First-principles data

Pu2H3Cl (P-3m1, no. 164) by DFT (r2SCAN) => reflectance at 450 nm 22 %, reflectance at 550 nm 31 %, reflectance at 633 nm 33 %, reflectance at 650 nm 32 %
HfNi5 (F-43m, no. 216) by DFT (r2SCAN) => reflectance at 450 nm 52 %, reflectance at 550 nm 61 %, reflectance at 633 nm 67 %, reflectance at 650 nm 67 %
LaIrGe2 (Immm, no. 71) by DFT (r2SCAN) => reflectance at 450 nm 44 %, reflectance at 550 nm 43 %, reflectance at 633 nm 43 %, reflectance at 650 nm 44 %
La6ScSe8 (Fm-3m, no. 225) by r²SCAN+rVV10 => reflectance at 450 nm 12 %, reflectance at 550 nm 15 %, reflectance at 633 nm 12 %, reflectance at 650 nm 11 %
HfZrZn (I4mm, no. 107) by DFT (r2SCAN) => reflectance at 450 nm 53 %, reflectance at 550 nm 53 %, reflectance at 633 nm 56 %, reflectance at 650 nm 55 %
CaAgGa2Al2 (P-3m1, no. 164) by DFT (r2SCAN) => reflectance at 450 nm 61 %, reflectance at 550 nm 61 %, reflectance at 633 nm 58 %, reflectance at 650 nm 58 %
hexagonal Pd2Ge (P-62m, no. 189) by DFT (r2SCAN) => reflectance at 450 nm 54 %, reflectance at 550 nm 59 %, reflectance at 633 nm 54 %, reflectance at 650 nm 53 %
BaLa5In4 (P4/mmm) by DFT (r2SCAN) => reflectance at 450 nm 56 %, reflectance at 550 nm 58 %, reflectance at 633 nm 57 %, reflectance at 650 nm 58 %
SrYNi2Si4 (Amm2) by DFT (r2SCAN) => reflectance at 450 nm 41 %, reflectance at 550 nm 42 %, reflectance at 633 nm 44 %, reflectance at 650 nm 43 %
TaNb6Al (Pm-3, no. 200) by DFT (r2SCAN) => reflectance at 450 nm 60 %, reflectance at 550 nm 62 %, reflectance at 633 nm 65 %, reflectance at 650 nm 65 %
HfTi2C3 (Immm, no. 71) by DFT (r2SCAN) => reflectance at 450 nm 44 %, reflectance at 550 nm 45 %, reflectance at 633 nm 46 %, reflectance at 650 nm 47 %
Ca3Au4Zn7 (C2/m, no. 12) by DFT (r2SCAN) => reflectance at 450 nm 65 %, reflectance at 550 nm 71 %, reflectance at 633 nm 74 %, reflectance at 650 nm 74 %
D019 WIr3 by DFT (r2SCAN) => reflectance at 450 nm 59 %, reflectance at 550 nm 57 %, reflectance at 633 nm 55 %, reflectance at 650 nm 55 %
HgBiSb (I4mm) by r²SCAN+rVV10 => reflectance at 450 nm 79 %, reflectance at 550 nm 80 %, reflectance at 633 nm 78 %, reflectance at 650 nm 79 %
La3NiPd3 (Imm2, no. 44) by DFT (r2SCAN) => reflectance at 450 nm 49 %, reflectance at 550 nm 51 %, reflectance at 633 nm 55 %, reflectance at 650 nm 55 %
SrCdGa3 (I-4m2, no. 119) by DFT (r2SCAN) => reflectance at 450 nm 58 %, reflectance at 550 nm 61 %, reflectance at 633 nm 61 %, reflectance at 650 nm 60 %
Pd5Al2 (Ibam) by DFT (r2SCAN) => reflectance at 450 nm 53 %, reflectance at 550 nm 55 %, reflectance at 633 nm 57 %, reflectance at 650 nm 58 %
Sc2Rh2Au (P4/mbm, no. 127) by DFT (r2SCAN) => reflectance at 450 nm 51 %, reflectance at 550 nm 54 %, reflectance at 633 nm 58 %, reflectance at 650 nm 59 %
Mg3Pt4B3 (I-43d, no. 220) by DFT (r2SCAN) => reflectance at 450 nm 47 %, reflectance at 550 nm 56 %, reflectance at 633 nm 57 %, reflectance at 650 nm 57 %
LaPd4CuIn2 (R-3m, no. 166) by DFT (r2SCAN) => reflectance at 450 nm 47 %, reflectance at 550 nm 54 %, reflectance at 633 nm 60 %, reflectance at 650 nm 63 %
Ca3Au2Zn9 (Immm) by DFT (r2SCAN) => reflectance at 450 nm 64 %, reflectance at 550 nm 67 %, reflectance at 633 nm 70 %, reflectance at 650 nm 71 %
Na3CeF8 (Pm-3m, no. 221) by DFT (r2SCAN) => reflectance at 450 nm 4 %, reflectance at 550 nm 3 %, reflectance at 633 nm 2 %, reflectance at 650 nm 2 %
BaPt2Cd4 (P42/mnm, no. 136) by DFT (r2SCAN) => reflectance at 450 nm 50 %, reflectance at 550 nm 55 %, reflectance at 633 nm 65 %, reflectance at 650 nm 64 %
C6H8FeN10O2S2 (C2/c, no. 15) by r²SCAN+rVV10 => reflectance at 450 nm 14 %, reflectance at 550 nm 12 %, reflectance at 633 nm 13 %, reflectance at 650 nm 12 %
CoPt4 (I4/m, no. 87) by DFT (r2SCAN) => reflectance at 450 nm 66 %, reflectance at 550 nm 68 %, reflectance at 633 nm 69 %, reflectance at 650 nm 69 %
Zr5Pb3Te (P63/mcm, no. 193) by DFT (r2SCAN) => reflectance at 450 nm 47 %, reflectance at 550 nm 43 %, reflectance at 633 nm 48 %, reflectance at 650 nm 50 %
Au6AlGe2 (C2/m) by DFT (r2SCAN) => reflectance at 450 nm 66 %, reflectance at 550 nm 69 %, reflectance at 633 nm 70 %, reflectance at 650 nm 70 %
Zr4Al11Si (Pmmm, no. 47) by DFT (r2SCAN) => reflectance at 450 nm 54 %, reflectance at 550 nm 59 %, reflectance at 633 nm 59 %, reflectance at 650 nm 58 %
Y3Pd8In (R3m) by DFT (r2SCAN) => reflectance at 450 nm 55 %, reflectance at 550 nm 56 %, reflectance at 633 nm 57 %, reflectance at 650 nm 57 %
eta-phase Ti4Fe2O by DFT (r2SCAN) => reflectance at 450 nm 52 %, reflectance at 550 nm 51 %, reflectance at 633 nm 52 %, reflectance at 650 nm 54 %
CoPt4Cu2 (Cmmm) by DFT (r2SCAN) => reflectance at 450 nm 63 %, reflectance at 550 nm 67 %, reflectance at 633 nm 69 %, reflectance at 650 nm 69 %
V2Ni5Ru (Pbam, no. 55) by DFT (r2SCAN) => reflectance at 450 nm 68 %, reflectance at 550 nm 68 %, reflectance at 633 nm 70 %, reflectance at 650 nm 70 %